First-principles data

| crystal | space group | functional | remark | result |
|---|---|---|---|---|
| Ta₄N₅(100) (I4/m)/RbSmSe₂(112̄0) (R3̄m) interface | - | r2SCAN+rVV10 with HSE06 band edges | this method failed a lab check: a barrier's change between two metals on one substrate; 4f levels left out | electron barrier height 0.261 eV; hole barrier height 2.25 eV |
| P6/mmm LaGa2(10-11) on Pm-3m SrZrO3(110) | - | r2SCAN+rVV10 with HSE06 band edges | this method failed a lab check: a barrier's change between two metals on one substrate | electron barrier height 0.790 eV; hole barrier height 4.06 eV |
| Pca21 ZrO2(100) on P4/nmm BaHBr(001) | - | r2SCAN+rVV10 | - | work of separation 0.325 J m-2; shortest nearest-neighbor distance across the interface 2.86 Å; interface dipole potential step ΔV 0.223 eV |
| LaRhO₃(001) (Pnma)/Si(100) (Fd3̄m) interface, lattice match 2 | - | r2SCAN+rVV10 | - | work of separation 2.91 J m-2; shortest nearest-neighbor distance across the interface 1.66 Å; interface dipole potential step ΔV -0.686 eV |
| cubic La₃Sb₅O₁₂ | No. 217 | DFT (r2SCAN) | - | formation energy -2.4 eV per atom |
| OsSb₂(110) (Pnnm)/GaN(110) (F4̄3m) interface | - | r2SCAN+rVV10 | - | work of separation 1.72 J m-2; shortest nearest-neighbor distance across the interface 2.12 Å; interface dipole potential step ΔV -0.375 eV |
| Fd-3m LuRh2(110) on Fd-3m La2Hf2O7(110) | - | r2SCAN+rVV10 | this method failed a lab check: work of separation | work of separation 1.43 J m-2 |
| C(100) (Fd3̄m)/SrWO₄(001) (I4₁/a) interface | - | r2SCAN+rVV10 | - | shortest nearest-neighbor distance across the interface 1.24 Å |
| BAs(001) with a Rh₂Ge overlayer | - | DFT (r2SCAN) | - | areal energy density of the interface 0.753 J m-2 |
| Pt(110) (Fm3̄m)/V₃S(110) (I4̄2m) interface | - | r2SCAN+rVV10 | - | work of separation 4.25 J m-2; shortest nearest-neighbor distance across the interface 2.40 Å; contact potential difference 1.82 eV |
| Ca₂GeO₄(101) (Pnma) covered by MgF₂(110) (P4₂/mnm), lattice match 2 | - | r2SCAN+rVV10 with HSE06 band edges | - | valence band discontinuity ΔE_v (positive if higher in MgF₂) -4.06 eV; conduction band discontinuity ΔE_c (positive if higher in MgF₂) 0.120 eV |
| FeCo(110) (Pm3̄m)/SrTiN₂(001) (P4/nmm) interface | - | r2SCAN+rVV10 with HSE06 band edges | this method failed a lab check: a barrier's change between two metals on one substrate | electron barrier height 0.482 eV; hole barrier height 1.43 eV |
| Al(110) (Fm3̄m)/Bi₂SiO₅(100) (Cmc2₁) interface | - | r2SCAN+rVV10 | - | shortest nearest-neighbor distance across the interface 1.75 Å; interface dipole potential step ΔV -1.07 eV |
| BaTiSi₃O₉(112̄0) (P6̄c2) covered by HfZrO₄(102) (P2₁) [ferroelectric hafnia (210)] | - | r2SCAN+rVV10 with HSE06 band edges | - | valence band discontinuity ΔE_v (positive if higher in HfZrO₄) 1.29 eV; conduction band discontinuity ΔE_c (positive if higher in HfZrO₄) 1.94 eV |
| Sb(011̄2)/1L-SnS | - | r2SCAN+rVV10 with HSE06 band edges | this method failed a lab check: a barrier's change between two contacts, against spectra | electron barrier height 1.03 eV; hole barrier height 1.11 eV |
| Fm-3m Pt(110) on Cmcm Ca3VN3(001), fit 3 | - | r2SCAN+rVV10 | - | shortest nearest-neighbor distance across the interface 2.10 Å; interface dipole potential step ΔV 1.98 eV |
| Ag₂ZnSnS₄(001) (I4̄2m) covered by K₂O(111) (Fm3̄m) | - | r2SCAN+rVV10 with HSE06 band edges | - | valence band discontinuity ΔE_v (positive if higher in K₂O) 0.549 eV; conduction band discontinuity ΔE_c (positive if higher in K₂O) 2.44 eV |
| P-3m1 Sb2Te(0001) on P63/mmc MoSe2(0001) | - | r2SCAN+rVV10 | this method failed a lab check: work of separation | work of separation 0.284 J m-2 |
| Fm-3m Cu(110) on Cmcm Fe3Al2Si4(010) | - | r2SCAN+rVV10 | - | work of separation 3.84 J m-2; shortest nearest-neighbor distance across the interface 2.44 Å; contact potential difference 0.475 eV |
| Si(100) (Fd3̄m) covered by ZnGa₂Se₄(001) (I4̄), lattice match 2 | - | r2SCAN+rVV10 with HSE06 band edges | - | valence band discontinuity ΔE_v (positive if higher in ZnGa₂Se₄) -1.69 eV; conduction band discontinuity ΔE_c (positive if higher in ZnGa₂Se₄) -0.376 eV |
| P-4m2 InGaAs2(112) [zincblende (110)] on Fd-3m ZnGa2O4(110) | - | r2SCAN+rVV10 with HSE06 band edges | - | valence band discontinuity ΔE_v (positive if higher in InGaAs₂) 3.13 eV; conduction band discontinuity ΔE_c (positive if higher in InGaAs₂) -0.725 eV |
| P-4m2 InGaSb2(100) [zincblende (110)] on R3m BaTiO3(11-20) | - | r2SCAN+rVV10 with HSE06 band edges | - | valence band discontinuity ΔE_v (positive if higher in InGaSb₂) 3.05 eV; conduction band discontinuity ΔE_c (positive if higher in InGaSb₂) -0.505 eV |
| MgTe₂O₅(001) (Pbcn)/PbS(110) (Fm3̄m) interface | - | r2SCAN+rVV10 | - | work of separation 0.372 J m-2; shortest nearest-neighbor distance across the interface 2.79 Å; interface dipole potential step ΔV -0.327 eV |
| 1L-PtTeS/1L-W₀.₇₅Mo₀.₂₅Te₂ | - | HSE06 with r2SCAN's spin-orbit shift | unreliable, as it has next to no gap | calculated energy gap of W0.75Mo0.25Te2 1.22 eV; calculated energy gap of PtTeS 1.23 eV |
| 1L-WSi₂N₄/1L-WSe₂ | - | r2SCAN+rVV10 | - | interlayer binding energy 19.3 meV/Å^2; vertical distance between the layers 3.38 Å; potential step due to the interface dipole -0.141 eV |
| GaP(110) (F4̄3m) covered by Sr₃P₂O₈(0001) (R3̄m) | - | r2SCAN+rVV10 with HSE06 band edges | - | valence band discontinuity ΔE_v (positive if higher in Sr₃P₂O₈) -0.260 eV; conduction band discontinuity ΔE_c (positive if higher in Sr₃P₂O₈) 5.06 eV |
| SiGe(001) with an Os overlayer | - | r2SCAN with HSE06 band edges | - | electron barrier height 0.634 eV; hole barrier height 0.400 eV |
| HfW₂(100) (Fd3̄m)/ZrW₂(100) (Fd3̄m) interface, lattice match 2 | - | r2SCAN+rVV10 | - | work of separation 7.52 J m-2; shortest nearest-neighbor distance across the interface 2.68 Å; contact potential difference -0.320 eV |
| MoP(0001) (P6̄m2)/InPO₄(112) (Cmcm) interface, lattice match 2 | - | r2SCAN+rVV10 | this method failed a lab check: work of separation | work of separation 2.26 J m-2 |
| P-43m Cu3TaS4(110) on Fd-3m Si(110), fit 3 | - | r2SCAN+rVV10 | - | work of separation 1.26 J m-2; shortest nearest-neighbor distance across the interface 2.21 Å; interface dipole potential step ΔV -0.461 eV |
| TaN(110)/1L-PtSe₂ | - | r2SCAN+rVV10 | the sheet didn't stay whole | unrelaxed work of adhesion 2.99 J m-2; vertical distance between the monolayer and the surface 2.29 Å; contact work function 4.33 eV; change in vacuum level upon adsorption of the 2D material 0.678 eV |
| HfS2 on WSTe | - | r2SCAN+rVV10 with HSE06 band edges | unreliable, as it has next to no gap; this method failed a lab check: barrier for holes | valence band discontinuity ΔE_v (positive if higher in WSTe) 1.69 eV |